{"formula": "InGaZnO4 with an amorphous structure", "case": "In atom (bonded to 5 O; 2.87 Å from the defect) at interstitial H (charge +1; as a hydroxyl; nearest metals Ga at 2.5 Å, In at 2.6 Å, In at 2.7 Å, In at 2.9 Å and Ga at 2.9 Å)", "xc": "HSE06 on r²SCAN geometries", "remark": "such values missed their lab check, which had only other elements; a learned potential made the glass; includes a lasting rearrangement of the glass", "¹¹⁵In nuclear quadrupole coupling constant (C_Q) [MHz]": -218}